Calculated properties

r2SCAN+rVV10 run on tetragonal thallium indium diselenide (110) covered by D019 trititanium aluminide (0001) (remark: this method failed a lab check: work of separation) finished: work of separation = 1.66 J/m²
r2SCAN+rVV10 run on pyrochlore-type lanthanum zirconate (110) covered by CuAu-I-type platinum manganese (110) (remark: this method failed a lab check: work of separation) finished: work of separation = 1.26 J/m²
r2SCAN+rVV10 run on t-HfO2(101) covered by rhombohedral KPrO2(0001) finished: work of separation = 0.27 J/m², shortest distance across = 3.13 Å, interface dipole = -0.62 eV
r2SCAN+rVV10 run on I4/m Ta4N5(001) on Fm-3m CaSe(100) (remark: this method failed a lab check: work of separation) finished: work of separation = 0.78 J/m²
r2SCAN+rVV10 run on P-4m2 Si3Ge(112) [diamond structure (110)] on P-4m2 AlInP2(100) [zincblende (110)], fit 2 finished: work of separation = 2.48 J/m², shortest distance across = 2.29 Å, interface dipole = 0.28 eV
r2SCAN+rVV10 run on gallium selenide (0001) [P63/mmc] covered by cubic LaRh2(111) (remark: this method failed a lab check: work of separation) finished: work of separation = 1.01 J/m²
r2SCAN+rVV10 run on bismuth(0001) bonded to calcium oxide (110) (rock salt type) (remark: this method failed a lab check: a work of adhesion's change between two substrates) finished: work of separation = 0.65 J/m², work of adhesion (at most twice the metal's surface energy) = 0.62 J/m²
r2SCAN+rVV10 run on cubic V3Sn(110) covered by cubic ruthenium aluminide (110) finished: work of separation = 5.08 J/m², shortest distance across = 2.48 Å, contact potential = 1.07 eV